AM05 gives SnSi3O8 in #81 an electron effective mass of 0.83 m_e. PBEsol gives SrPb5Te6 in #12 an electron effective mass of 0.15 m_e. PBEsol gives CuMgZnAlS4 in #82 an electron effective mass of 0.21 m_e. PBEsol predicts that Mg4S2SeTe in #12 (remark: doubtful) has an electron effective mass of 0.29 m_e. rVV10 gives SbSeS in Cm an electron effective mass of 0.21 m_e. PBEsol gives InGa3Al2P6 in #25 (remark: doubtful) an electron effective mass of 0.31 m_e. BLYP predicts that Mg7S3Te4 in Imm2 has an electron effective mass of 0.23 m_e. r²SCAN+D3(BJ) predicts that Sc2SSe2 in #166 has an electron effective mass of 0.58 m_e. r²SCAN+rVV10 predicts that Li2TaBiO6 in #146 has an electron effective mass of 0.70 m_e. LDA predicts that Cs2BaSrCl6 in #83 has an electron effective mass of 0.41 m_e. PBEsol+D3 gives Mg2CdZn3Te6 in #156 an electron effective mass of 0.10 m_e. GFN1-xTB (tight binding) gives InB3N4 in #115 (remark: doubtful) an electron effective mass of 0.46 m_e. rev-vdW-DF2 predicts that Ba4Si2Se3S5 in P1 has an electron effective mass of 0.60 m_e. r²SCAN+D3(BJ) gives RbTaOIBr3 in #1 an electron effective mass of 1.62 m_e. r²SCAN+D3(BJ) gives Ra4AsP3H4 in #160 an electron effective mass of 0.48 m_e. vdW-DF2 gives RbKPdBr2Cl2 in #10 an electron effective mass of 0.80 m_e. mBJ predicts that CsNO2 (cesium nitrite) in #44 (remark: doubtful) has an electron effective mass of 5.73 m_e. HSE06 predicts that Mg3Zn3S2Te4 in #8 has an electron effective mass of 0.19 m_e. LDA gives Li2AgAuHfS4 in #23 an electron effective mass of 0.33 m_e. r²SCAN+D4 gives MgCd3Zn3S7 in R3m an electron effective mass of 0.20 m_e. r²SCAN predicts that Ag4TiTe3S in #8 has an electron effective mass of 0.91 m_e. HLE16 gives HfGeO4 (hafnium germanate) in #141 an electron effective mass of 0.65 m_e. HSE06 predicts that K2Li2SeTe in #99 has an electron effective mass of 0.28 m_e. LDA predicts that KNaZr2O6 in #8 has an electron effective mass of 1.06 m_e. LDA+U predicts that KMgVO4 (potassium magnesium vanadate) in #63 (remark: doubtful) has an electron effective mass of 5.14 m_e. r²SCAN+D3(BJ)-ATM gives K2MgGeS4 in I-42m an electron effective mass of 0.71 m_e. r²SCAN+D4 gives Ba2CN2Br2 in #12 an electron effective mass of 0.44 m_e. r²SCAN+SOC predicts that HfSnSSe3 in Cm (remark: doubtful) has an electron effective mass of 0.41 m_e. GLLB-SC predicts that GaBNAs in #187 has an electron effective mass of 0.13 m_e. OFR2 predicts that Pb2HgS2Se in P-3m1 has an electron effective mass of 0.21 m_e. LMBJ predicts that BaSnSSe in #25 has an electron effective mass of 0.42 m_e. LDA gives Pb2Zn2S3Te in #6 an electron effective mass of 0.40 m_e.